crystal & symmetry & method & magnetic moment [Bohr magnetons per atom] \\
\hline
VTl4F7 & C2/m & r2SCAN+U & 0.00 \\